Computed values

Calculations on AlMe2Cl adsorbed on Si0.5Ge0.5(100)-(2×1), with one H on each dimer atom (coverage 0.82 per nm², intact) with r2SCAN+rVV10 (remark: one random arrangement of the alloy) yield a surface distortion energy of 0.07 eV, an adsorbate distortion energy of 0.11 eV, a ΔE_int of the deformed adsorbate and slab of -0.82 eV and an adsorption energy contribution from nonlocal vdW correlation of -0.31 eV.